First-principles data

SnIn2GeO6 [R3] / SevenNet-l3i5 (machine-learned potential) / energy of formation: -1.4 eV/atom
PtNi3 [Pmmm], under uniaxial strain of +1.6% in the [010] direction / MEAM (force field) / energy relative to the unstrained cell: 1.299 meV/atom / uniaxial stress, positive in tension: 2.184 GPa
WTiC2 [Pmm2] / PET-MAD-S 1.6 (machine-learned potential) / bulk modulus: 272 GPa
ZrTiSi4 [C2/m] / WC / density of states within about 0.4 eV of the Fermi level: 0.264 states/eV per atom